At the r2SCAN+rVV10 level, MnSr2Sb2 in No. 62 shows a distance to the next valence band of its spin of 0.13 eV.

According to HSE06, Ag2Te3 in No. 166 has a calculated band gap of 0.00 eV.

At the r²SCAN level, Cr2ErSi2 in No. 139 shows a mean Bader basin volume (Er) of 15.6 Å³, a mean Bader basin volume (Cr) of 13.2 Å³ and a mean Bader basin volume (Si) of 20.5 Å³.

According to r²SCAN, CuMg3Si2 in No. 62 has a mean Bader charge (Mg) of 1.58 e, a mean Bader charge (Cu) of -1.11 e and a mean Bader charge (Si) of -1.81 e.

At the r²SCAN level, TiVCu4Al2 in P4/mmm shows a states at the Fermi level of 0.45 per eV per atom.

At the r²SCAN level, Zr5Sb in No. 12 shows a states at the Fermi level per eV per atom of its element (Zr 4d) of 1.00, a states at the Fermi level per eV per atom of its element (Sb 5s) of 0.023 and a states at the Fermi level per eV per atom of its element (Sb 5p) of 0.17.

According to r²SCAN, Sb2O2Se in No. 139 has a mean electron effective mass of 0.21 m_e.

At the r2SCAN+rVV10 level, BiHgAs in No. 63 shows a formation energy of 0.04 eV/atom.